{"compound": "tetragonal AuSbO₄", "space_group": "I4̄, tetragonal", "method": "PET-MAD-S 1.6 (machine-learned potential)", "remark": "without LO-TO splitting", "highest optical phonon frequency at Γ [cm⁻¹]": 734}
{"compound": "ZrPbO4", "space_group": "I-4m2", "method": "SevenNet-l3i5 (machine-learned potential)", "cell volume per atom [Å^3/atom]": 15.9}
{"compound": "tetragonal Al₂AgNaS₄", "space_group": "I4̄, tetragonal", "system": "-2% biaxial strain in the (001) plane", "method": "DFT-r2SCAN", "cell volume per atom [Å^3/atom]": 21.8}
{"compound": "hexagonal Pd₅Co", "space_group": "P6̄2m, hexagonal", "system": "+2.25% biaxial strain in the (10-10) plane", "method": "MEAM (force field)", "remark": "without LO-TO splitting", "highest optical phonon frequency at Γ [cm⁻¹]": 239}
{"compound": "Pb2Zn2S3Te", "space_group": "R3m", "method": "SCAN0", "computed minimum direct band gap [eV]": 2.114}
{"compound": "Ga3BP4", "space_group": "R3m", "system": "+2% uniaxial strain along [0001], other dimensions held", "method": "GFN1-xTB (tight binding)", "strain-induced change in total energy [meV per atom]": 4.180, "axial stress under uniaxial loading (tensile positive) [GPa]": 3.289}
{"compound": "orthorhombic CdZnLa₃", "space_group": "Cmcm, orthorhombic", "method": "r2SCAN+SOC", "ΔEf [eV per atom]": -0.26}
{"compound": "tetragonal ordered GaP₀.₆Sb₀.₄", "space_group": "I4̄m2, tetragonal", "method": "mTASK", "CBM effective mass [m_e]": 0.16}
{"compound": "cubic ZrAg₃KSe₄", "space_group": "P4̄3m, cubic", "method": "DFT-PBEsol", "lowest q = 0 optical phonon frequency ν_opt (minus sign if imaginary) [cm⁻¹]": 41.66, "mean clamped-ion dielectric constant": 5.580, "long-wavelength refractive index n∞ averaged over polarisation directions": 2.362, "birefringence Δn (ne − no)": 0.000}
{"compound": "MgPtZnIn", "space_group": "F-43m", "method": "PET-OMAD-S (machine-learned potential)", "remark": "without LO-TO splitting", "highest optical phonon frequency at Γ [cm⁻¹]": 241}
{"compound": "rhombohedral NbCaO₃", "space_group": "R3c, rhombohedral", "method": "MACE-MPA-0 (machine-learned potential)", "compression modulus [GPa]": 174}
{"compound": "trigonal TiBaP₂S₈", "space_group": "P3̄, trigonal", "system": "+1.5% biaxial strain in the (0001) plane", "method": "DFT-r2SCAN", "cell volume per atom [Å^3/atom]": 22.6}
{"compound": "tetragonal Al₃CuPd₄", "space_group": "P4/mmm, tetragonal", "method": "WC", "remark": "doubtful: it includes the strain energy of another functional's geometry", "ΔEf [eV per atom]": -0.75}
{"compound": "orthorhombic ordered CdSe₀.₇₅Te₀.₂₅", "space_group": "Pmm2, orthorhombic", "method": "DFT-PBEsol", "ΔEf [eV per atom]": -0.51}
{"compound": "orthorhombic Sn₃InAg₂", "space_group": "Fmm2, orthorhombic", "method": "DFT-HSE06", "ΔEf [eV per atom]": 0.04}
{"compound": "SiO2", "space_group": "C2/m", "method": "RPA@r2SCAN", "ΔEf [eV per atom]": -2.89, "measured": "SiO2 (cristobalite): formation enthalpy -909.5 kJ/mol (298 K)"}
{"compound": "rhombohedral Mo₂Ti₃", "space_group": "R3̄m, rhombohedral", "system": "+2% biaxial strain in the (0001) plane, other dimensions held", "method": "EAM (force field)", "lowest q = 0 optical phonon frequency ν_opt (minus sign if imaginary) [cm⁻¹]": 160.9}
{"compound": "trigonal WV₂", "space_group": "P3̄m1, trigonal", "method": "DFT-PBEsol", "compression modulus [GPa]": 238}
{"compound": "orthorhombic VRb₂Cl₃F", "space_group": "Immm, orthorhombic", "system": "+2.4% uniaxial strain along [001]", "method": "DFT-PBEsol", "remark": "not the ground state", "net magnetization [μB per atom]": 0.43}
{"compound": "monoclinic AlNbO4", "space_group": "C2/m", "system": "+3% uniaxial strain along [010], other dimensions held", "method": "DFT-r2SCAN", "mean nearest-neighbour distance [Å]": 1.868, "largest O–ligand distance in the first coordination shell [Å]": 2.163}
{"compound": "NbIrRhPt", "space_group": "Pmmm", "method": "DFT-HSE06", "cell volume per atom [Å^3/atom]": 14.7}
{"compound": "Pb5STe4", "space_group": "R3m", "method": "DFT-HSE06", "cell volume per atom [Å^3/atom]": 43.7}
{"compound": "GaAl3AsSb3", "space_group": "R3m", "system": "-3% uniaxial strain along [1-100]", "method": "PET-OMat-S+D3(BJ) (machine-learned potential)", "remark": "without LO-TO splitting", "highest optical phonon frequency at Γ [cm⁻¹]": 365}
{"compound": "SrThBr6", "space_group": "R-3", "system": "on the lattice of SrThCl6", "method": "DFT-HSE06", "computed minimum direct band gap [eV]": 5.482}